crystal; space group; system; theory; remark; result
adsorbate-free amorphous HfO2; -; etch step CF4(g) → CF3 (on 1 O) + F (on 1 Hf) (CF4 breaking its C-F bond), 1.19 nm² cell; rev-vdW-DF2//r²SCAN+rVV10; "not checked against measurements; one patch of a glass that a learned potential made"; "activation energy Ea, referenced to the adsorbed state 1.51 eV; apparent activation barrier relative to the separated reactants 1.21 eV; reverse activation barrier, Ea,rev 3.07 eV; max_(i<j) (Ej − Ei) along the reaction path 1.51 eV"
amorphous InGaZnO4 quenched at 270 K/ps; -; O atom (bonded to 1 In and 2 Zn at 1.89 to 2.07 Å), defect-free, quenched sample 7; r²SCAN with semicore states; "such values missed their lab check; a learned potential made the glass"; ¹⁷O quadrupole coupling constant (C_Q) 3.78 MHz
zincblende gallium phosphide; -; substitutional In on the Ga site (In(Ga)); DD-RSH-CAM; -; sole stable charge state 0.00 e
amorphous In-Ga-Zn oxide (In:Ga:Zn = 2:1:1); -; In atom (bonded to 6 O at 2.08 to 2.60 Å), defect-free, quenched sample 2; r2SCAN; "such values missed their lab check, which had only other elements; a learned potential made the glass"; "¹¹⁵In quadrupolar coupling constant C_Q 104 MHz; asymmetry parameter of the nuclear quadrupole interaction 0.57"
bond-breaking step that turns adsorbed HfNBr2 into adsorbed HfNBr plus bromine adatom on Hf/N-terminated HfN(100); -; -; r²SCAN+rVV10//rev-vdW-DF2; "the same calculation in rev-vdW-DF2 missed its lab check; the program warned about an electronic state"; forward barrier Ea,fwd, referenced to the adsorbed reactant 0.82 eV
inward diffusion of O at the Rh(110) surface; -; 1.6 O atoms/nm², from its most stable site on the surface to that up to 2.15 Å deep; RPBE + harmonic transition-state theory on rescaled rev-vdW-DF2 geometries and vibrations; -; "decadic logarithm of the 200 °C rate coefficient in s⁻¹ -27.2; decadic logarithm of the 300 °C rate coefficient in s⁻¹ -20.2; decadic logarithm of the 400 °C rate coefficient in s⁻¹ -15.3"
beta-silicon nitride; -; B–P complex (B(Si)–P(Si)), charge 0, C1 symmetry, atom: the defect's B, with 4 N as neighbours; r2SCAN; -; "highest single-atom vibrational wavenumber with all other atoms frozen 735 cm⁻¹; middle principal Einstein frequency of the atom with the rest of the lattice held fixed 728 cm⁻¹; single-atom vibrational frequency in the softest direction with all other atoms frozen 577 cm⁻¹"
alumina; -; O primary knock-on atom (PKA), corundum structure, bonded to 4 Al, 190-atom cell at 0 K, kicked along [0.96 -1 0.04 0.74], 29° from pointing at a bonded neighbour, on a line that passes 0.8 Å from the O atom 2.6 Å ahead, one trajectory after a recoil of 46.9 eV; r²SCAN molecular dynamics; -; "excess potential energy over the defect-free crystal at t = 2.84 fs 7.28 eV; excess potential energy over the defect-free crystal at t = 3.81 fs 13.62 eV; excess potential energy over the defect-free crystal at t = 5.93 fs 18.19 eV; excess potential energy over the defect-free crystal at t = 8.52 fs 14.87 eV; excess potential energy over the defect-free crystal at t = 12.81 fs 18.99 eV; excess potential energy over the defect-free crystal at t = 19.08 fs 25.61 eV"
Zr2Al; I4/mcm, no. 140; r2SCAN structure; LAK; -; "specific Sharvin conductance, (001) plane 0.607 ×10¹⁵ S/m²; specific Sharvin conductance, (100) plane 0.467 ×10¹⁵ S/m²; specific Sharvin conductance, (110) plane 0.468 ×10¹⁵ S/m²; specific Sharvin conductance, (101) plane 0.619 ×10¹⁵ S/m²; specific Sharvin conductance, (111) plane 0.587 ×10¹⁵ S/m²"
a-InGaO (In:Ga = 1:1); -; "In atom (bonded to 5 O; 3.50 Å from the defect) at an O vacancy holding two H (charge +2; as one H on metal and a hydroxyl; the missing O was bonded to 1 In and 2 Ga; nearest metals Ga at 1.8 Å, Ga at 1.9 Å, In at 2.4 Å, Ga at 3.4 Å and In at 3.8 Å)"; r2SCAN; "not checked against measurements; a learned potential made the glass; without the cell's charged background, about 0.2 eV higher per unit of positive charge; with the core hole its sign may differ"; "In 1s binding energy shift in the initial-state approximation, relative to the In mean in the pristine film 0.54 eV; In 1s binding energy shift in the initial-state approximation, relative to the same atom without the defect 0.29 eV"
F-transfer step from adsorbed MoO2F to the Mo(110) surface, MoO2F* → MoO2* + F*; -; -; rev-vdW-DF2; -; "transition-state Mo–F bond length for the bond being broken 2.57 Å; abs(ν_imag) at the TS, rigid slab 154 cm⁻¹; q_ads(TS), net Bader charge -2.26 e; zero-point energy contribution to the forward activation barrier -0.01 eV"
BuSH adsorbed on bare Ru(0001); -; coverage 0.99 per nm², intact; rev-vdW-DF2; at best metastable, as a reacted form is lower in r2SCAN+rVV10; length of the shortest adsorbate-to-surface S-Ru bond 2.32 Å